| Compound | Space group | System | Method | Result |
|---|---|---|---|---|
| Ba2HfTiO6 | P4mm | holes | r2SCAN+SOC | Seebeck coefficient at 300 K (doping 1e+18 per cm³) 646 μV/K; Seebeck coefficient at 300 K (doping 1e+19 per cm³) 448 μV/K; Seebeck coefficient at 300 K (doping 1e+20 per cm³) 254 μV/K; Seebeck coefficient at 300 K (doping 1e+21 per cm³) 79 μV/K |
| Ga3AsTeSe2 | Cm | holes | HSE06+SOC | Seebeck coefficient at 300 K (doping 1e+18 per cm³) 435 μV/K; Seebeck coefficient at 300 K (doping 1e+19 per cm³) 245 μV/K; Seebeck coefficient at 300 K (doping 1e+20 per cm³) 97 μV/K; Seebeck coefficient at 300 K (doping 1e+21 per cm³) 24 μV/K |
| AgZn2GaS4 | I-42m | holes | r2SCAN+SOC | Seebeck coefficient at 300 K (doping 1e+18 per cm³) 626 μV/K; Seebeck coefficient at 300 K (doping 1e+19 per cm³) 429 μV/K; Seebeck coefficient at 300 K (doping 1e+20 per cm³) 245 μV/K; Seebeck coefficient at 300 K (doping 1e+21 per cm³) 100 μV/K |
| ZnBeS2 | I-42d, no. 122 | n-type conduction | HSE06+SOC | Seebeck coefficient at 300 K (doping 1e+18 per cm³) -380 μV/K; Seebeck coefficient at 300 K (doping 1e+19 per cm³) -191 μV/K; Seebeck coefficient at 300 K (doping 1e+20 per cm³) -66 μV/K; Seebeck coefficient at 300 K (doping 1e+21 per cm³) -31 μV/K |
| K2HgO2 | I4/mmm, no. 139 | hole transport | HSE06+SOC | Seebeck coefficient at 300 K (doping 1e+18 per cm³) 684 μV/K; Seebeck coefficient at 300 K (doping 1e+19 per cm³) 486 μV/K; Seebeck coefficient at 300 K (doping 1e+20 per cm³) 291 μV/K; Seebeck coefficient at 300 K (doping 1e+21 per cm³) 128 μV/K |
| AgMg2AlS4 | I-42m, no. 121 | hole transport | HSE06+SOC | Seebeck coefficient at 300 K (doping 1e+18 per cm³) 701 μV/K; Seebeck coefficient at 300 K (doping 1e+19 per cm³) 503 μV/K; Seebeck coefficient at 300 K (doping 1e+20 per cm³) 308 μV/K; Seebeck coefficient at 300 K (doping 1e+21 per cm³) 134 μV/K |
| Aurivillius-phase SrBi2Nb2O9 | Cmc21, no. 36 | n-type conduction | HSE06+SOC | Seebeck coefficient at 300 K (doping 1e+18 per cm³) -552 μV/K; Seebeck coefficient at 300 K (doping 1e+19 per cm³) -355 μV/K; Seebeck coefficient at 300 K (doping 1e+20 per cm³) -168 μV/K; Seebeck coefficient at 300 K (doping 1e+21 per cm³) -32 μV/K |
| CuIn2PS2 | I-4m2, no. 119 | n-type conduction | HSE06+SOC | Seebeck coefficient at 300 K (doping 1e+18 per cm³) -231 μV/K; Seebeck coefficient at 300 K (doping 1e+19 per cm³) -82 μV/K; Seebeck coefficient at 300 K (doping 1e+20 per cm³) -24 μV/K |